Mg2AsBr [R3m] / optB88-vdW / calculated smallest valence-to-conduction band gap at the same k-point 0.173 eV